Simulation summary

r²SCAN+rVV10 gives zirconium tungstate (ZrW2O8) [No. 12] a formation energy per atom of -2.67 eV/atom.

DFT (r2SCAN) gives Hf6RhIr5 [No. 12] a reflectivity for light of wavelength 450 nm of 44 %, a reflectivity for light of wavelength 550 nm of 52 %, a reflectivity for light of wavelength 633 nm of 52 % and a reflectivity for light of wavelength 650 nm of 52 %.

DFT (r2SCAN) gives CrRhPt [No. 12] a worst-axis resistivity scaling figure of merit ρ0 × λ of 18.4 ×10⁻¹⁶ Ω m².

r²SCAN+rVV10 predicts that Cs4Au6S5 [No. 157] has a bulk/shear modulus ratio of 2.45, a speed of longitudinal sound waves of 2.02 km/s, a S-wave velocity VS of 1.04 km/s, an average sound velocity of 1.16 km/s, a θD of 110 K and a κph,min of 0.23 W/mK.